First-principles data

BaPbS$_2$O$_6$ (#11) by PBEsol -> mean distance from Pb to its 9 nearest neighbours 2.780 Å, mean distance from Ba to its 9 nearest neighbours 2.820 Å
Ba$_3$PbS$_4$O$_{12}$ (#6) by PBEsol -> mean distance from Pb to its 9 nearest neighbours 2.797 Å, mean distance from Ba to its 9 nearest neighbours 2.835 Å